Computed values

r2SCAN meta-GGA run on ZnCuAg₄ in C2/m finished: near-Fermi-level density of states (DOS, window half-width ≈ 0.2 eV) = 0.259 states/eV per atom
DFT-LDA run on MgRuIrGe in F4̄3m finished: near-Fermi-level density of states (DOS, window half-width ≈ 0.2 eV) = 0.400 states/eV per atom, mean Fermi speed = 6.442 10⁵ m/s
DFT (PBEsol) run on ZrZnSb₂ in Amm2, on the lattice of ZrAlSb2 finished: near-Fermi-level density of states (DOS, window half-width ≈ 0.2 eV) = 0.638 states/eV per atom, ħω_p (directional average) = 4.947 eV, ρ_0λ averaged over transport directions = 12.83 10⁻¹⁶ Ω m²
DFT (PBEsol) run on TiV₂Ga₄ in I4/mmm finished: near-Fermi-level density of states (DOS, window half-width ≈ 0.2 eV) = 0.389 states/eV per atom, G_H = 96.79 GPa, Hill Young's modulus E_H = 237.5 GPa, C11 = 251.5 GPa, C12 = 123.5 GPa, C13 = 75.28 GPa
HSE06 hybrid DFT run on Sr₃GaO in Pm3̄m finished: near-Fermi-level density of states (DOS, window half-width ≈ 0.2 eV) = 0.424 states/eV per atom
vdW-DF-cx run on PdNb2S4Se2 in C2/m, -1% uniaxial strain along [010] finished: near-Fermi-level density of states (DOS, window half-width ≈ 0.2 eV) = 0.173 states/eV per atom
HSEsol run on omega-niobium in P6/mmm finished: near-Fermi-level density of states (DOS, window half-width ≈ 0.2 eV) = 0.807 states/eV per atom, mean Fermi speed = 5.493 10⁵ m/s
PBEsol+D3(BJ) run on Sr₃ZnMg₃Si₂ in P6̄2m finished: near-Fermi-level density of states (DOS, window half-width ≈ 0.2 eV) = 0.751 states/eV per atom